Simulation summary

The (310) surface of CsPt2Al [I-42d] was studied in r²SCAN, where its surface formation energy equals 0.05 J m-2. The (110) surface of Mn4Co8Si3B [Pm-3m] was studied in r²SCAN, where its surface formation energy equals 2.30 J m-2. The (10-1) facet of monoclinic copper nickel oxide Cu₂NiO₃ [C2/m] was studied in r²SCAN+U, where its surface formation energy equals 0.58 J m-2. Within r²SCAN+rVV10, the (10-14) facet of rhombohedral Pb₂PoS [R-3m] is found to have a surface formation energy of 0.34 J m-2. Within r²SCAN+rVV10, the (001) facet of monoclinic yttrium magnesium selenide Y₂MgSe₄ [C2/m] is found to have a surface formation energy of 0.53 J m-2. The (102) facet of tetragonal Mn₄Co₂MgLiS₈ [P-42m] was studied in r²SCAN, where its surface formation energy equals 0.65 J m-2. Within GGA-PBEsol, the (111) surface of Co2Rh [Pnma] is found to have a surface formation energy of 2.66 J m-2. Within r²SCAN+rVV10, the (20-21) facet of trigonal thallium zirconium fluoride TlZr₃F₁₃ [P-3m1] is found to have a surface formation energy of 0.42 J m-2. The (102) surface of Zr4PtSi4 [Amm2] was studied in r²SCAN, where its surface formation energy equals 2.09 J m-2. Within r²SCAN, the (211) facet of cubic gallium oxide (Ga₂O₃) [Im-3m] is found to have a surface formation energy of 0.81 J m-2. Within r²SCAN, the (111) facet of monoclinic beryllium palladium fluoride BePdF₆ [P2₁/c] is found to have a surface formation energy of 0.40 J m-2. The (102) surface of Cu3AsS4 [I-42m] was studied in r²SCAN+rVV10, where its surface formation energy equals 0.51 J m-2.